Computed values

monoclinic hafnium oxide in No. 14, Mg_{Hf}-Si_{Hf} associate by r²SCAN (remark: some electrons of Mg_Hf–Si_Hf(-3) may be the host's own) => association energy (Mg_{Hf}²⁻ + Si_{Hf}⁻ ⇌ (Mg_{Hf}-Si_{Hf})³⁻, positive if bound) 0.27 eV